DFT results

With DLPNO-CCSD(T)/CBS//B3LYP-D4 plus ωB97M-V/SMD solvation, we obtain for HF-induced Si–Si bond scission in the silicon model cluster SiH$_2$(OH)–Si(OH)$_3$ in the aqueous phase (associative pathway, 3 additional explicit waters, etchant concentration 1 mol/L) (remark: this method missed its lab check) a Gibbs energy of activation at 25 °C taken as the largest increase from the reactants or any preceding minimum on or off the reaction path of 98.6 kJ mol⁻¹ and a log10 k (Eyring, per bond, k in s⁻¹, 25 °C, 1 M etchant) of -4.5. With optB88-vdW//rev-vdW-DF2, we obtain for adsorbed cyclo-CH$_2$CH$_2$CH$_2$CHCH on the (111) surface of molybdenum (remark: the same calculation in rev-vdW-DF2 missed its lab check on binding energies) a ΔG$_{ads}$ (harmonic approximation, 200 °C, 10 Pa) of -0.33 eV, a ΔG$_{ads}$ (harmonic approximation, 300 °C, 10 Pa) of -0.05 eV and a ΔG$_{ads}$ (harmonic approximation, 400 °C, 10 Pa) of 0.23 eV. With PBE0-D3(BJ), we obtain for gaseous Ge(iPr-fmd)2 (iPr-fmd: N,N'-diisopropylformamidinato) a closest Ge-N separation between the central atom and its ligands of 1.948 Å, a longest center-to-ligand Ge-N distance of 2.551 Å, an intrinsic atomic orbital (IAO) charge of the central Ge atom of 0.57 e and a q$_{Bader}$(Ge), central atom of 1.18 e. With optB88-vdW//r2SCAN+rVV10, we obtain for the reaction O-[C4H12NSi]* + AlMe3 → O-AlMe2* + [C4H12NSi]Me (AlMe3 = trimethylaluminium) at a full inhibitor layer of bis(dimethylamino)dimethylsilane (bound by SiMe2(NMe2)2 + H* → SiC4H12N* + C2H7N; 1.8 per nm²), less one molecule per cell, on OH-terminated amorphous Al$_2$O$_3$ (7.2 OH nm⁻²) (supercell area of 1.11 nm²) (remark: not checked against measurements; one patch of a glass that a learned potential made; other bonds change too; the slab has a lower form) a ΔE$_{rxn}$ (separated reactants → adsorbed products) of -1.81 eV and an E(separated products) − E(separated reactants) of -0.65 eV.